First-principles data

bilayer GaSe-structure Ga₂SSe in AbbA CbbC stacking with Se faces meeting at the interface (S-Ga-Ga-Se below, Se-Ga-Ga-S above), sites lettered from the bottom, anions in capitals by rev-vdW-DF2 with spin-orbit coupling (remark: not checked against measurements) => valence band edge vs. the vacuum level above the top surface (at 0.21 of the way along Γ→K) -6.004 eV, share of the VBM partial charge density in layer 1 from the bottom 50 %, share of the VBM partial charge density in layer 2 from the bottom 50 %, E_C(Γ) − E_vac,top -4.406 eV, fraction of the CBM probability density in layer 1 from the bottom 50 %, fraction of the CBM probability density in layer 2 from the bottom 50 %
bilayer of α-In2Se3-type In2Te3 (fourfold side down) in AbBcA CaAbC stacking, sites lettered from the bottom, anions in capitals by HSE06 on r2SCAN+rVV10 geometries (remark: not checked against measurements; a layer's own planes slip at some shifts, so it may keep its form only by symmetry) => valence-band maximum (VBM) aligned to the vacuum above the slab (at a fraction 0.29 of the Γ→M line) -5.969 eV, share of the VBM partial charge density in layer 1 from the bottom 0.00 %, share of the VBM partial charge density in layer 2 from the bottom 100 %, CBM energy at the M point referenced to the top-surface vacuum level -5.634 eV, fraction of the CBM probability density in layer 1 from the bottom 94 %, fraction of the CBM probability density in layer 2 from the bottom 6 %
a bilayer of PtSSe (S-Pt-Se from the bottom) on SnS2 in AbC BaC stacking, sites lettered from the bottom, anions in capitals, strained to a common lattice by rev-vdW-DF2 with spin-orbit coupling (remark: not checked against measurements) => valence band edge vs. the vacuum level above the top surface (at 0.34 of the way along Γ→K) -5.482 eV, share of the VBM partial charge density in layer 1 from the bottom 13 %, share of the VBM partial charge density in layer 2 from the bottom 87 %, CBM energy at the M point referenced to the top-surface vacuum level -4.968 eV, fraction of the CBM probability density in layer 1 from the bottom 97 %, fraction of the CBM probability density in layer 2 from the bottom 3 %
monolayer PtSe2 on a polar monolayer of α-In2Se3-type Al2Se3, 1×1 on 1×1 cells, the polar layer strained to fit, the polar layer's dipole towards PtSe2, which lies on its fourfold side by r2SCAN+rVV10 (remark: not checked against measurements) => valence-band maximum (VBM) aligned to the vacuum above the slab (at a fraction 0.20 of the Γ→M line) -4.884 eV, share of the VBM partial charge density in layer 1 from the bottom 100 %, share of the VBM partial charge density in layer 2 from the bottom 0.00 %, CBM energy vs. the upper vacuum level (at 0.44 of Γ→M) -4.359 eV, fraction of the CBM probability density in layer 1 from the bottom 2 %, fraction of the CBM probability density in layer 2 from the bottom 98 %
a CuInP2S6-type monolayer of AgSbP2Se6, relaxed from a polar start, dipole pointing down by r2SCAN+rVV10 (remark: not checked against measurements; it has no polar well) => valence band edge vs. the vacuum level above the top surface (at 0.44 of the way along Γ→K) -5.612 eV, K-point conduction-band minimum (CBM) measured from the upper-surface vacuum level -4.014 eV
a bilayer of ZrSSe (S-Zr-Se from the bottom) in AbC AcB stacking, sites lettered from the bottom, anions in capitals by DFT (LDA) (remark: not checked against measurements) => energy of the valence band top measured from the vacuum level above -5.898 eV, conduction band minimum relative to the top vacuum level -5.493 eV
parallel bilayer of GaSe-type AlS on HfS₂ in AbC AbbA stacking, sites lettered from the bottom, anions in capitals, strained to a common lattice by rev-vdW-DF2 with spin-orbit coupling (remark: not checked against measurements) => valence band edge vs. the vacuum level above the top surface (at 0.27 of the way along Γ→K) -6.279 eV, share of the VBM partial charge density in layer 1 from the bottom 20 %, share of the VBM partial charge density in layer 2 from the bottom 80 %, CBM energy at the M point referenced to the top-surface vacuum level -5.311 eV, fraction of the CBM probability density in layer 1 from the bottom 99 %, fraction of the CBM probability density in layer 2 from the bottom 1 %
a bilayer of H-MoSeTe (Se-Mo-Te from the bottom) on H-MoSeTe (Te-Mo-Se from the bottom) in AbA BcB stacking, sites lettered from the bottom, anions in capitals by HSE06 on r2SCAN+rVV10 geometries (remark: not checked against measurements) => VB edge position at Γ relative to E_vac on the upper side -4.533 eV, share of the VBM partial charge density in layer 1 from the bottom 48 %, share of the VBM partial charge density in layer 2 from the bottom 52 %, K-point conduction-band minimum (CBM) measured from the upper-surface vacuum level -3.431 eV, fraction of the CBM probability density in layer 1 from the bottom 100 %, fraction of the CBM probability density in layer 2 from the bottom 0.00 %
rhombohedrally stacked bilayer WSi₂N₄ (AbBcBbA–BcCaCcB), under a vertical pressure of 2 GPa, sites lettered from the bottom, anions in capitals by r2SCAN+rVV10 (remark: not checked against measurements) => VB edge position at Γ relative to E_vac on the upper side -4.967 eV, share of the VBM partial charge density in layer 1 from the bottom 94 %, share of the VBM partial charge density in layer 2 from the bottom 6 %, K-point conduction-band minimum (CBM) measured from the upper-surface vacuum level -2.943 eV, fraction of the CBM probability density in layer 1 from the bottom 0.00 %, fraction of the CBM probability density in layer 2 from the bottom 100 %
monolayer ZrS2 on a polar monolayer of α-In2Se3-type Al2Se3, 1×1 on 1×1 cells, the polar layer strained to fit, the polar layer's dipole towards ZrS2, which lies on its fourfold side by rev-vdW-DF2 with spin-orbit coupling (remark: not checked against measurements; rough, as the gap is nearly or fully closed) => VB edge position at Γ relative to E_vac on the upper side -5.405 eV, share of the VBM partial charge density in layer 1 from the bottom 100 %, share of the VBM partial charge density in layer 2 from the bottom 0.00 %, CBM energy at the M point referenced to the top-surface vacuum level -5.524 eV, fraction of the CBM probability density in layer 1 from the bottom 1 %, fraction of the CBM probability density in layer 2 from the bottom 99 %
bilayer of GaSe-type Ga2SeTe (Se-Ga-Ga-Te from the bottom) in AbbA CbbC stacking, sites lettered from the bottom, anions in capitals by rev-vdW-DF2 (remark: not checked against measurements) => energy of the valence band top measured from the vacuum level above -5.022 eV, conduction band minimum relative to the top vacuum level -4.176 eV
α-In₂Se₃-type single layer of AlInSeTe₂ whose five atomic planes run Te, Al, Se, In, Te from the bottom up, relaxed from a polar start, fourfold metal below and sixfold above by DFT (LDA) (remark: not checked against measurements) => energy of the valence band top measured from the vacuum level above -5.476 eV, conduction band minimum relative to the top vacuum level -4.812 eV
parallel bilayer of ZnBr₂ in the CdI₂ structure on SnSe₂, stacking AbC–AbC, sites lettered from the bottom, anions in capitals, strained to a common lattice by optB86b-vdW (remark: not checked against measurements) => energy of the valence band top measured from the vacuum level above -5.900 eV, conduction band minimum relative to the top vacuum level -5.213 eV
bilayer of GaSe-type In2SSe (S-In-In-Se from the bottom) in AbbA BaaB stacking, sites lettered from the bottom, anions in capitals by HSE06 on r2SCAN+rVV10 geometries (remark: not checked against measurements) => valence band edge vs. the vacuum level above the top surface (at 0.19 of the way along Γ→K) -6.255 eV, share of the VBM partial charge density in layer 1 from the bottom 60 %, share of the VBM partial charge density in layer 2 from the bottom 40 %, E_C(Γ) − E_vac,top -4.195 eV, fraction of the CBM probability density in layer 1 from the bottom 37 %, fraction of the CBM probability density in layer 2 from the bottom 63 %
bilayer of GaSe-type GaInS2 (S-Ga-In-S from the bottom) on GaSe-type GaInS2 (S-In-Ga-S from the bottom) in AbbA BaaB stacking, sites lettered from the bottom, anions in capitals by DFT (LDA) (remark: not checked against measurements) => energy of the valence band top measured from the vacuum level above -6.438 eV, conduction band minimum relative to the top vacuum level -4.788 eV
monolayer GaSe-type AlSe on a polar monolayer of CuInP2Se6, √3×√3 on 1×1 cells, rotated by 30°, the polar layer strained to fit, the polar layer's dipole away from GaSe-type AlSe, which lies on its side without the Cu by rev-vdW-DF2 (remark: not checked against measurements) => energy of the valence band top measured from the vacuum level above -5.904 eV, conduction band minimum relative to the top vacuum level -5.029 eV
an antiparallel bilayer of H-WTe2 on SnS2 in AbC BaB stacking, sites lettered from the bottom, anions in capitals, strained to a common lattice by r2SCAN+rVV10 (remark: not checked against measurements; rough, as the gap is nearly or fully closed) => K-point valence band edge referenced to the upper vacuum level -4.942 eV, share of the VBM partial charge density in layer 1 from the bottom 0.00 %, share of the VBM partial charge density in layer 2 from the bottom 100 %, CBM energy at the M point referenced to the top-surface vacuum level -4.930 eV, fraction of the CBM probability density in layer 1 from the bottom 98 %, fraction of the CBM probability density in layer 2 from the bottom 2 %
AcBbA BcCaB configuration of double-layer In₂S₃ (α-In₂Se₃ structure type, inner cations tetrahedral, outer cations octahedral), at -4% biaxial strain, sites lettered from the bottom, anions in capitals by r2SCAN+rVV10 (remark: not checked against measurements; a layer's own planes slip at some shifts, so it may keep its form only by symmetry) => VB edge position at Γ relative to E_vac on the upper side -7.119 eV, share of the VBM partial charge density in layer 1 from the bottom 100 %, share of the VBM partial charge density in layer 2 from the bottom 0.00 %, E_C(Γ) − E_vac,top -5.757 eV, fraction of the CBM probability density in layer 1 from the bottom 49 %, fraction of the CBM probability density in layer 2 from the bottom 51 %
a bilayer of H-MoSTe (Te-Mo-S from the bottom) on MoSe2 in AbA CaC stacking, sites lettered from the bottom, anions in capitals, strained to a common lattice by rev-vdW-DF2 with spin-orbit coupling (remark: not checked against measurements) => valence band edge vs. the vacuum level above the top surface (at 0.06 of the way along Γ→K) -6.145 eV, share of the VBM partial charge density in layer 1 from the bottom 2 %, share of the VBM partial charge density in layer 2 from the bottom 98 %, K-point conduction-band minimum (CBM) measured from the upper-surface vacuum level -5.395 eV, fraction of the CBM probability density in layer 1 from the bottom 100 %, fraction of the CBM probability density in layer 2 from the bottom 0.00 %
CuInP₂S₆-type monolayer of AgAlP₂Se₆, relaxed from a polar start, dipole pointing up by PBEsol with spin-orbit coupling (remark: not checked against measurements; it has no polar well) => VB edge position at Γ relative to E_vac on the upper side -5.353 eV, E_C(Γ) − E_vac,top -3.929 eV
a bilayer of GaSe-type Ga2SeTe (Se-Ga-Ga-Te from the bottom) on SnSe2 in AbC AccA stacking, sites lettered from the bottom, anions in capitals, strained to a common lattice by DFT (LDA) (remark: not checked against measurements; rough, as the gap is nearly or fully closed) => energy of the valence band top measured from the vacuum level above -5.007 eV, conduction band minimum relative to the top vacuum level -4.980 eV
PtSSe (S-Pt-Se from the top) on GaS in the AbbA CaB stacking, sites lettered from the bottom, anions in capitals, strained to a common lattice by DFT (LDA) (remark: not checked against measurements) => energy of the valence band top measured from the vacuum level above -6.443 eV, conduction band minimum relative to the top vacuum level -5.008 eV
a bilayer of MoSiGeN4 (N-Si-N-Mo-N-Ge-N from the bottom) on WSi2N4 in AbBcBbA BcCaCcB stacking, sites lettered from the bottom, anions in capitals, strained to a common lattice by optB86b-vdW (remark: not checked against measurements) => energy of the valence band top measured from the vacuum level above -5.649 eV, conduction band minimum relative to the top vacuum level -4.475 eV
a bilayer of SnSSe (Se-Sn-S from the bottom) on SnSSe (S-Sn-Se from the bottom) in AbC AcB stacking, sites lettered from the bottom, anions in capitals by DFT (LDA) (remark: not checked against measurements) => energy of the valence band top measured from the vacuum level above -6.330 eV, conduction band minimum relative to the top vacuum level -5.678 eV